- Al2PAs (R3m, rhombohedral): DFT-LDA ε∞ (isotropic average) 8.932
- Rb2SnBr3Cl3 (Fmm2): DFT (PBEsol) ε∞ (isotropic average) 3.017, polarization-averaged long-wavelength refractive index 1.737
- YLu2ScO6 (R3, rhombohedral): DFT (PBEsol) ε∞ (isotropic average) 4.202, polarization-averaged long-wavelength refractive index 2.050, birefringence Δn (ne − no) -0.124
- InAl2P2As (Imm2, orthorhombic): DFT (PBEsol) (remark: doubtful) ε∞ (isotropic average) 9.711
- Rb2PtCl3Br3 (R3m): AM05 ε∞ (isotropic average) 3.348
- KRbH2 (P4/mmm): DFT (PBE) ε∞ (isotropic average) 2.812, polarization-averaged long-wavelength refractive index 1.677, birefringence Δn (ne − no) -0.003
- Sc3InN4 (C2/m): DFT (PBE) ε∞ (isotropic average) 9.675, polarization-averaged long-wavelength refractive index 3.111
- Li2TiGeO5 (P4/nmm, tetragonal): DFT (PBEsol) ε∞ (isotropic average) 3.775